Simulation summary

Compound  System  Theory  Remark  Result
AlH2(N(CH3)2) adsorbed on Al/Cu-terminated θ-CuAl2(101)  -  detailed balance with unit sticking on optB88-vdW//rev-vdW-DF2  the same calculation in rev-vdW-DF2 missed its lab check on binding energies  log10(k_d/s⁻¹) for desorption at 200 °C -2.8; log10(k_d/s⁻¹) for desorption at 300 °C 0.8; log10(k_d/s⁻¹) for desorption at 400 °C 3.3
amorphous InGaZnO4  O vacancy with one H 4.1 Å away (charge 0; as H on metal; the missing O was bonded to 2 In, 1 Ga and 1 Zn; the metals nearest to the vacant site are In at 1.9 Å, In at 2.1 Å, Zn at 2.2 Å, Ga at 3.3 Å and Ga at 3.4 Å)  r²SCAN  not checked against measurements; a learned potential made the glass; it may ionize in a larger cell; this form is never the stable one in HSE06  rms EPR linewidth ΔB_rms (whole pattern, In, Ga and H hyperfine structure) 369.3 mT; residual In, Ga and H hyperfine-induced ESR width without the dominant nucleus (SD of the full spectrum about its centre) 45.4 mT; spin delocalization (participation ratio, fraction of the ~170-atom cell) 0.047